Computed values

We ran r2SCAN meta-GGA on a (101)-oriented surface of CoVSi (Pnma) (top layer VSi, then V) and found that its displacement of surface vanadium atoms away from the middle of the slab is -0.15 angstrom and its displacement of surface silicon atoms away from the middle of the slab is 0.08 angstrom. We ran r2SCAN meta-GGA on a (100)-oriented surface of Al₃Fe₄Ge (P4/mmm) (top layer a half-occupied layer of Fe, then Al₃Ge) and found that its displacement of surface iron atoms away from the middle of the slab is 0.04 angstrom. We ran r2SCAN+U on a (010)-oriented surface of MoNdBa₂O₆ (P1̄) (top layer a half-occupied layer of Nd, then BaO₂) (remark: The ionisation energy lies outside the usual range, so it may be wrong) and found that its displacement of surface neodymium atoms away from the middle of the slab is -0.23 angstrom. When a (101̄2)-oriented surface of Ba₃O₂S (P3̄m1) (top layer Ba, then O) is calculated with r2SCAN meta-GGA, the displacement of surface barium atoms away from the middle of the slab is -0.01 angstrom. When a (100)-oriented surface of ST12 Ge (top layer Ge, then Ge, Ge and Ge) is calculated with r2SCAN meta-GGA, the displacement of surface germanium atoms away from the middle of the slab is -0.67 angstrom. We ran r2SCAN meta-GGA on a (102)-oriented surface of CuNi₃ (P4/mmm) (top layer CuNi3, then CuNi3) and found that its displacement of surface nickel atoms away from the middle of the slab is -0.03 angstrom and its displacement of surface copper atoms away from the middle of the slab is 0.01 angstrom. When a (112)-oriented surface of D022 Ni₃Nb (top layer Ni3Nb, then Ni3Nb) is calculated with r2SCAN meta-GGA, the displacement of surface niobium atoms away from the middle of the slab is -0.05 angstrom and the displacement of surface nickel atoms away from the middle of the slab is -0.05 angstrom. We ran r2SCAN+rVV10 on the (001) surface of CuP15 (P-1) (ending in P over 2 P) and found that its displacement of surface phosphorus atoms away from the middle of the slab is 0.04 angstrom. We ran r2SCAN meta-GGA on the (01-12) surface of Sr3CoIrO6 (R-3c) (ending in half a plane of SrCo over O) and found that its displacement of surface strontium atoms away from the middle of the slab is -0.10 angstrom and its displacement of surface cobalt atoms away from the middle of the slab is -0.25 angstrom. We ran r2SCAN meta-GGA on a (001)-oriented surface of Ti₃As (P4₂/n) (top layer As (out of TiAs), then Ti (out of TiAs) and Ti) and found that its displacement of surface arsenic atoms away from the middle of the slab is 0.01 angstrom. We ran r2SCAN+rVV10 on a (001)-oriented surface of ordered In₀.₇₅Ga₀.₂₅Sb (I4̄2m) (top layer a half-occupied layer of In, then 2 Sb) and found that its displacement of surface indium atoms away from the middle of the slab is -1.37 angstrom. When a (100)-oriented surface of InAuSr (Pnma) (top layer Sr, then In) is calculated with r2SCAN meta-GGA, the displacement of surface strontium atoms away from the middle of the slab is -0.18 angstrom. When the (100) surface of La5Ni2Al3 (Cmcm) (ending in La over Al) is calculated with r2SCAN meta-GGA, the displacement of surface lanthanum atoms away from the middle of the slab is -0.10 angstrom. When a (1110)-oriented surface of ordered ZnSe₀.₂S₀.₈ (I4̄m2) (top layer Zn₅SeS₄, then Zn₅SeS₄) is calculated with r2SCAN meta-GGA, the displacement of surface zinc atoms away from the middle of the slab is -0.44 angstrom, the displacement of surface sulfur atoms away from the middle of the slab is 0.10 angstrom and the displacement of surface selenium atoms away from the middle of the slab is 0.27 angstrom. When a (001)-oriented surface of GaCo₅Y₅ (Cmcm) (top layer a half-occupied layer of Ga, then Co) is calculated with r2SCAN meta-GGA, the displacement of surface gallium atoms away from the middle of the slab is -0.20 angstrom. When a (100)-oriented surface of Ni₄YAs₂ (P4₂/mnm) (top layer a half-occupied layer of Y, then Ni) is calculated with r2SCAN meta-GGA, the displacement of surface yttrium atoms away from the middle of the slab is -0.27 angstrom.